Simulation summary

InGaZnO$_{4}$ (amorphous, low density, 5.53 g/cm³), Ga atom (bonded to 4 O; 2.88 Å from the defect) at an O vacancy holding one H (charge +1; as H on metal; the missing O was bonded to 2 In and 1 Ga; nearest metals In at 2.1 Å, In at 2.2 Å, Ga at 2.9 Å, Zn at 3.8 Å and Zn at 4.1 Å) | HSE06 on r2SCAN geometries (remark: such values missed their lab check; a learned potential made the glass) | C_Q(⁷¹Ga) 29.9 MHz
a-Ga$_{2}$O$_{3}$, Ga atom (bonded to 4 O at 1.80 to 1.91 Å), quenched sample no. 2, free of defects | r2SCAN (remark: such values missed their lab check; a learned potential made the glass) | C_Q(⁷¹Ga) -26.0 MHz | quadrupolar asymmetry parameter η$_{Q}$ 0.42